First-principles data

Ge(100)-(2×1):H with one H per dimer atom, etch step (*Ge)Ge(OH)3 + H2O(g) → *GeH + Ge(OH)4(g) (H2O breaking the last Ge-Ge back bond; once the site has reacted with 2 H2O), computational cell spanning 1.28 nm² in the surface plane by r2SCAN+rVV10 (remark: may include the relief of strain in an etched pit) -> interatomic distance between the newly bonded Ge and H atoms in the product 1.54 Å
Si0.5Ge0.5(100)-(2×1), with one H on each dimer atom, etch step (*Ge)(*Si)GeH2 + H(g) → (*Si)GeH3 + *Ge• (H• breaking the Ge-Ge back bond; once the site has reacted with 1 H2), at a site with one Ge that starts bonded to H at 1.53, H at 1.54, Si at 2.39 and Ge at 2.43 Å, whose 2.43 Å bond breaks, 1.22 nm² cell by r2SCAN+rVV10 (remark: one random arrangement of the alloy) -> interatomic distance between the newly bonded Ge and H atoms in the product 1.54 Å